Computed values

Task: estimate the rev-vdW-DF2 result for CH3CHI adsorbed on a (111) iridium surface already carrying 3.1 acetylacetonate groups per square nanometer (1.61 nm² cell, acac: acetylacetonate) (remark: this method missed its lab check on clean surfaces; the layer rearranges into a higher form than its reference, and a lower one may exist; the layer has a lower arrangement that the search missed; the search may have missed a lower arrangement of the layer).
Answer: formation energy (gas-phase references: CH4, HI, H2) 1.91 eV

Q: What does rev-vdW-DF2 give for CH3N(CH3)CH2CHN(CH3)CH3 on Co/Si-terminated CoSi2(110) (remark: this method missed its lab check)?
A: The formation energy (gas-phase references: CH4, NH3, H2) is 4.18 eV.

Task: estimate the r²SCAN+rVV10//rev-vdW-DF2 result for SiF3 adsorbed on the Si-terminated NbSi2(10-12) surface pre-covered by 5.2 Cl nm⁻² (supercell area of 1.53 nm²) (remark: the same calculation in rev-vdW-DF2 missed its lab check on clean surfaces).
Answer: formation energy (gas-phase references: HF, SiH4, H2) -4.56 eV and weakening of adsorption relative to the clean surface (positive if weaker) 0.10 eV

Q: What does RPBE//rev-vdW-DF2 give for CCHCC adsorbed on Al/Cu-terminated θ-CuAl2(101) (remark: the same calculation in rev-vdW-DF2 missed its lab check)?
A: The formation energy relative to CH4(g) and H2(g) is 8.45 eV.

Q: What does DFT (r2SCAN) give for Al on Si's site near the interface of Si4O5N2 on Si(001) (1.5 Å into the amorphous Si4O5N2 from interface 2, at a site bonded to 1 N + 3 O, Fermi level at the VBM of Si, against fcc Al and Si) (remark: one site in one model; not checked against measurements)?
A: The formation energy, charge state -1 is 0.35 eV.

Task: estimate the DFT (r2SCAN) result for interstitial O near the interface of amorphous HfO2 on amorphous Al2O3 (1.7 Å into the amorphous Al2O3 from interface 1, bonded to 2 Al + 1 Hf at charge +2, bonded to 3 Al at charge -2, Fermi level at the VBM of amorphous HfO2, against O2 molecules) (remark: one site in one model; the defect moves or rebonds away from this site; its depth differs with its charge; not checked against measurements).
Answer: formation energy, charge state +1 0.37 eV

Q: What does DFT (r2SCAN) give for As-on-Ga substitution close to the Al2O3/In0.5Ga0.5As(001) interface, In0.5Ga0.5As cation-terminated (3.1 Å into the In0.5Ga0.5As from interface 1, the upper cation-terminated (001) face of In0.5Ga0.5As against Al2O3, at a site bonded to 4 As, Fermi level at the VBM of In0.5Ga0.5As, against grey As and α-Ga) (remark: one site in one model; not checked against measurements)?
A: The formation energy, charge state +2 is 1.86 eV and the formation energy, charge state +1 is 1.84 eV.

Q: What does hybrid DFT (HSE06) give for interstitial Na atom in the vicinity of the a-HfO2/a-InGaZn4O7 interface (1.0 Å into the amorphous InGaZn4O7 from interface 2, bonded to 6 O + 1 Zn at charge +1, Fermi level at the VBM of amorphous InGaZn4O7, against bcc Na) (remark: one site in one model; includes a wider rearrangement of the stack; the defect moves or rebonds away from this site; a hybrid's energy for a metal is a doubtful reference; not checked against measurements)?
A: The formation energy, charge state +1 is -3.32 eV.